Calculated properties

With PBEsol on HSE06 geometries, we obtain for Mg on Ge's site in alpha-quartz GeO2 (P3121) (charge +2, spin 2, about C1 symmetry, nucleus: O with 2 Ge at 1.75 to 1.76 Å, 5.56 Å from the atom with the most spin) (remark: a lower, rearranged state exists; the ground state is unsure; another electronic state than HSE06's) a ¹⁷O Fermi contact term of -4.02 MHz, an A_dip(¹⁷O) (A∥ = A_iso + 2A_dip) of -2.21 MHz, a ¹⁷O quadrupole coupling constant of -6.75 MHz and an atomic spin population (Voronoi partitioning) of 0.055 electrons.

With PBEsol on HSE06 geometries, we obtain for Ca incorporated on the Hf sublattice next to S incorporated on the O sublattice (Ca_Hf–S_O) in monoclinic HfO2 (charge +1, spin 1/2, on the O site with 3 Hf at a mean 2.08 Å, about C1 symmetry, nucleus: O with 4 Hf at 2.12 to 2.28 Å, 2.82 Å from the atom with the most spin) (remark: this charge is never the stable one) a ¹⁷O Fermi contact term of -4.08 MHz, an A_dip(¹⁷O) (A∥ = A_iso + 2A_dip) of -2.20 MHz, a ¹⁷O quadrupole coupling constant of -0.84 MHz and an atomic spin population (Voronoi partitioning) of 0.015 electrons.

Calculations on La incorporated on the Zr sublattice next to N incorporated on the O sublattice (La_Zr–N_O) in ordered Hf0.5Zr0.5O2 (Pc, #7) (polar orthorhombic phase, Hf and Zr in alternate (001) planes, charge +1, spin 1/2, on the O site with 2 Hf and 2 Zr at a mean 2.19 Å, about C1 symmetry, nucleus: O with 2 Hf at 2.15 to 2.36 Å and 2 Zr at 2.20 to 2.36 Å, 2.54 Å from the atom with the most spin) with r2SCAN on HSE06 geometries (remark: in a test radical the isotropic part was over 25% off the all-electron value) yield a ¹⁷O Fermi contact term of -19.2 MHz and an A_dip(¹⁷O) (A∥ = A_iso + 2A_dip) of -8.04 MHz.

Calculations on an Al monovacancy next to H in an interstitial position (V_Al–H_i) in θ-Al2O3 (C2/m, #12) (charge 0, spin 1, on the Al site with 4 O at a mean 1.77 Å, about C1 symmetry, nucleus: O with 3 Al at 1.80 to 1.94 Å, 3.05 Å from the atom with the most spin) with r2SCAN on HSE06 geometries (remark: in a test radical the isotropic part was over 25% off the all-electron value) yield a ¹⁷O Fermi contact term of -36.1 MHz and an A_dip(¹⁷O) (A∥ = A_iso + 2A_dip) of -38.9 MHz.

Calculations on Co incorporated on the Zr sublattice (Co_Zr) in monoclinic O2Zr (charge -2, spin 3/2, about C1 symmetry, nucleus: O with 3 Zr at 2.10 to 2.19 Å and 1 Co at 2.32 Å, 2.32 Å from the atom with the most spin) with DD-PBE0 on HSE06 geometries yield a ¹⁷O Fermi contact term of -8.71 MHz, an A_dip(¹⁷O) (A∥ = A_iso + 2A_dip) of -1.79 MHz, a ¹⁷O quadrupole coupling constant of -0.92 MHz and an atomic spin population (Voronoi partitioning) of 0.023 electrons.

With DFT-HSE06, we obtain for In incorporated on the Ga sublattice next to S incorporated on the O sublattice (In_Ga–S_O) in beta-Ga2O3 (C2/m, #12) (charge +1, spin 1/2, on the O site with 3 Ga at a mean 1.91 Å and the Ga site with 6 O at a mean 2.00 Å, about C1 symmetry, nucleus: O with 3 Ga at 1.89 to 2.09 Å, 2.39 Å from the atom with the most spin) (remark: this charge is never the stable one) a ¹⁷O Fermi contact term of -100 MHz, an A_dip(¹⁷O) (A∥ = A_iso + 2A_dip) of -58.3 MHz, an atomic spin population (Voronoi partitioning) of 0.355 electrons, a net s-electron spin within the atom's projector augmented-wave sphere of 0.014 electrons and a p-projected spin magnetization within the atom's PAW sphere of 0.306 electrons.

Calculations on F incorporated on the O sublattice next to H in an interstitial position (F_O–H_i) in zircon-type O4SiZr (charge +1, spin 1/2, about C1 symmetry, nucleus: O with 1 Si at 1.61 Å and 2 Zr at 2.20 to 2.23 Å, 2.2 Å from the atom with the most spin) with DFT-HSE06 (remark: this charge is never the stable one) yield a ¹⁷O Fermi contact term of 2.71 MHz, an A_dip(¹⁷O) (A∥ = A_iso + 2A_dip) of -2.73 MHz, an atomic spin population (Voronoi partitioning) of 0.047 electrons and a p-projected spin magnetization within the atom's PAW sphere of 0.005 electrons.

With r2SCAN on HSE06 geometries, we obtain for Al on Si's site next to F on O's site in HfSiO4 (I41/amd) (charge +1, spin 1/2, about C1 symmetry, nucleus: O with 1 Si at 1.63 Å and 2 Hf at 2.13 to 2.27 Å, 2.77 Å from the atom with the most spin) (remark: in a test radical the isotropic part was over 25% off the all-electron value) a ¹⁷O Fermi contact term of -6.78 MHz and an A_dip(¹⁷O) (A∥ = A_iso + 2A_dip) of -8.01 MHz.

With DFT-HSE06, we obtain for Li incorporated on the Mg sublattice next to Sc incorporated on the Mg sublattice (Li_Mg–Sc_Mg) in MgO (Fm-3m, #225) (charge +1, spin 1/2, about Cs symmetry, nucleus: O with 1 Sc at 2.06 Å, 4 Mg at 2.09 to 2.14 Å and 1 Li at 2.22 Å, 3.01 Å from the atom with the most spin, mean of 2 alike) (remark: HSE06, which gave the structure, may spread the hole too far) a ¹⁷O Fermi contact term of -1.16 MHz, an A_dip(¹⁷O) (A∥ = A_iso + 2A_dip) of -3.49 MHz, a ¹⁷O quadrupole coupling constant of -0.77 MHz, an asymmetry parameter of the electric-field-gradient (EFG) tensor of 0.35, an atomic spin population (Voronoi partitioning) of 0.019 electrons and a p-projected spin magnetization within the atom's PAW sphere of 0.017 electrons.

Calculations on Ge incorporated on the Y sublattice next to Hf incorporated on the Y sublattice (Ge_Y–Hf_Y) in bixbyite O3Y2 (charge -1, spin 1/2, on the Y site with 6 O at a mean 2.28 Å and the Y site with 6 O at a mean 2.28 Å, about C1 symmetry, nucleus: O with 3 Y at 2.18 to 2.24 Å, 2.95 Å from the atom with the most spin) with DD-PBE0 on HSE06 geometries yield a ¹⁷O Fermi contact term of -9.95 MHz, an A_dip(¹⁷O) (A∥ = A_iso + 2A_dip) of -2.75 MHz, a ¹⁷O quadrupole coupling constant of -0.95 MHz and an atomic spin population (Voronoi partitioning) of 0.023 electrons.

Calculations on Mn incorporated on the Ti sublattice (Mn_Ti) in rutile O2Ti (P42/mnm, #136) (charge +1, spin 2, about C1 symmetry, nucleus: O with 1 Mn at 1.86 Å and 2 Ti at 1.95 to 1.96 Å, 1.86 Å from the atom with the most spin) with DFT-HSE06 (remark: a lower, rearranged state exists) yield a ¹⁷O Fermi contact term of 3.29 MHz, an A_dip(¹⁷O) (A∥ = A_iso + 2A_dip) of 2.27 MHz, a ¹⁷O quadrupole coupling constant of -4.51 MHz, an asymmetry parameter of the electric-field-gradient (EFG) tensor of 0.50, an atomic spin population (Voronoi partitioning) of 0.000 electrons and a net s-electron spin within the atom's projector augmented-wave sphere of -0.002 electrons.

With DD-PBE0 on HSE06 geometries, we obtain for N incorporated on the O sublattice next to Ti incorporated on the In sublattice (N_O–Ti_In) in bixbyite In2O3 (charge +1, spin 1/2, on the In site with 6 O at a mean 2.19 Å, about C1 symmetry, nucleus: O with 3 In at 2.12 to 2.25 Å and 1 Ti at 2.14 Å, 2.58 Å from the atom with the most spin) (remark: this charge is never the stable one) a ¹⁷O Fermi contact term of -32.0 MHz, an A_dip(¹⁷O) (A∥ = A_iso + 2A_dip) of -16.0 MHz, a ¹⁷O quadrupole coupling constant of -2.07 MHz and an atomic spin population (Voronoi partitioning) of 0.094 electrons.